Computed values

DD-PBE0 on HSE06 geometries gives Si on Hf's site next to Si on Hf's site in HfZrO4 in Pc (polar orthorhombic phase, Hf and Zr in alternate (001) planes, charge +1, spin 1/2, about C1 symmetry, nucleus: Zr with 7 O at 2.09 to 2.29 Å, 3.7 Å from the atom with the most spin) (remark: a lower, rearranged state exists) a C_Q(⁹¹Zr) of 33.0 MHz and a net spin within the atom's Voronoi cell of 0.000 electrons.

DD-PBE0 on HSE06 geometries predicts that Cl substituting for O neighboring N substituting for O in baddeleyite (ZrO₂) (charge +3, spin 1/2, on the O site with 3 Zr at a mean 2.09 Å and the O site with 3 Zr at a mean 2.09 Å, about C1 symmetry, nucleus: Zr with 7 O at 2.03 to 2.28 Å, 3.1 Å from the atom with the most spin) has a C_Q(⁹¹Zr) of -27.7 MHz and a net spin within the atom's Voronoi cell of 0.011 electrons.